Calculated properties

Calculations on a Sb substitutional on Se (Sb_Se) (site 2 of 2) in monoclinic ordered Mg0.5Cd0.5Se0.75Te0.25 (space group C2) (1 in 12) with SevenNet-l3i5 (machine-learned potential) yield a substitution energy of 1.85 eV. With PET-OMAD-S (machine-learned potential), we obtain for Ta substituting for Ca in SrCaRh2Ge2 (space group P4mm) (1 in 4) a substitution energy of 2.11 eV. With r2SCAN+rVV10, we obtain for a Mo substitutional on Si (Mo_Si) in orthorhombic MgCu2SiS4 (space group Pmn2_1) (1 in 4) a substitution energy of 1.47 eV. Calculations on a Br substitutional on B (Br_B) in tetragonal V3B2 (space group P4/mbm) (1 in 12) with PET-MAD-S 1.6 (machine-learned potential) yield a substitution energy of 4.72 eV. With r2SCAN, we obtain for a Fe substitutional on Ni (Fe_Ni) in cubic CoNiZn2 (space group Fm-3m) (1 in 8) a substitution energy of 0.13 eV. With optPBE-vdW, we obtain for a Pb substitutional on Mg (Pb_Mg) in tetragonal Ba2SrMg (space group P4/mmm) (1 in 8) (remark: doubtful: it includes the strain energy of another functional's geometry) a substitution energy of -1.22 eV. Calculations on a Bi substitutional on In (Bi_In) (site 1 of 2) in rhombohedral In3Te4 (space group R-3m) (1 in 12) with rVV10 yield a substitution energy of 0.34 eV. Calculations on a N substitutional on C (N_C) in hexagonal LaCo3CuC (space group P6/mmm) (1 in 6) with PET-MAD-S 1.6 (machine-learned potential) yield a substitution energy of -0.17 eV. With r2SCAN+rVV10, we obtain for a F substitutional on O (F_O) (site 2 of 3) in monoclinic Sn5O6 (space group P2_1/c) (1 in 24) a substitution energy of 0.35 eV. With r2SCAN, we obtain for an Y substitutional on La (Y_La) in tetragonal LaTiPO (space group P4/nmm) (1 in 8) a substitution energy of 0.08 eV. Calculations on a Bi substitutional on Sb (Bi_Sb) (8-fold site) in monoclinic RbSb (space group P2_1/c) (1 in 16) with LDA (remark: doubtful: it includes the strain energy of another functional's geometry) yield a substitution energy of 0.15 eV. Calculations on Sn substituting for La in Ba2LaTaO6 (space group R-3) (1 in 4) with PET-OMat-S (machine-learned potential) yield a substitution energy of 5.73 eV.